Simulation summary

Sn3Se4 [C2/m] by r2SCAN+rVV10 -> computed band gap 0.00 eV
Ba3Nb4O12 [Im-3m] by r2SCAN meta-GGA -> computed band gap 0.00 eV